Formula & Space group & Case & Method & Nearest-neighbor distance of N at the dislocation core, charge state 0 [Å] & Loewdin partial charge of the nitrogen atom at the dislocation core, for overall defect charge 0 [e] & Hirshfeld μ(N), core site, charge state 0 [Bohr magnetons] & Core-centre distance of the minimum-energy site, charge 0 [Å] & Excess Voronoi volume of its most stable site in the clean dislocation core, for charge state 0 [%] \\
\hline
C & No. 227 & N on an interstitial site at the Shockley partial with a 30° angle between Burgers vector and dislocation line, Burgers vector 1/6⟨112⟩, line along ⟨110⟩, glide plane (111), core structure: glide set, with its core atoms paired along the line, one defect per 10.1 Å of line & DFT (r2SCAN) & 1.28 & -0.17 & 0.10 & 1.3 & 4.0 \\